First-principles data

Calculations on interstitial O at the coincidence interface of C54 TiSi2(001) with N-terminated TiN(111) (one solute atom per 1.38 nm², matched at 7:19 surface cells, rotated by 4.2°, TiN strained by -3.1% and -3.6%, with a the shortest axis and c the longest) with DFT (PBEsol) (remark: not checked against measurements; an idealized interface, with no sites tried inside the TiN) yield a segregation energy from an interstitial site in bulk TiSi2 (negative if bound) (most stable site) of -2.42 eV. With r2SCAN meta-GGA, we obtain for interstitial F at the metastable form of the coincidence interface of C54 TiSi2(001) with N-terminated wurtzite AlN(000-1) (one solute atom per 0.79 nm², matched at 4:9 surface cells, rotated by 0.1°, AlN strained by 2.5% and 1.9%, with a the shortest axis and c the longest) (remark: not checked against measurements; an idealized interface, with no sites tried inside the AlN; the clean interface may be only metastable) a segregation energy from an interstitial site in bulk TiSi2 (negative if bound) (most stable site) of -4.02 eV.